Within GGA-PBEsol, adsorbed atomic F on the (100) surface of copper in Fm-3m, #225 (unreconstructed vicinal (9 -1 1) surface, steps along [011], terrace width 11.4 Å, one F per 7.6 Å of step length, F at a mid-terrace site coordinated to 1 terrace Cu) (remark: not checked against measurements; on a coarse k-mesh; may be a saddle) is found to have an E − E(most stable mid-terrace site) of 0.49 eV.

Adsorbed atomic F on the (0001) surface of Ru in P63/mmc (unreconstructed, with the A step (close-packed, with a square microfacet), on the vicinal (01-19) surface with terraces 10.5 Å wide on average, between A and B steps in turn, one F per 8.1 Å of step, with F in the terrace's middle, bonded to 1 Ru of the terrace) was studied in GGA-PBEsol (remark: not checked against measurements; on a coarse k-mesh; may be a saddle), where its E − E(most stable mid-terrace site) equals 0.20 eV.